Crystal  System  Theory  Remark  Packing density with the lowest energy per molecule (out of 3.46 and 4.33) [molecules/nm²]
bare NiAl(110)  ordered monolayer of the thiol C2H6S (R-SH → RS* + ½ H2, R = ethyl)  r2SCAN+rVV10 on rev-vdW-DF2 geometries  this kind of calculation missed its lab check  3.46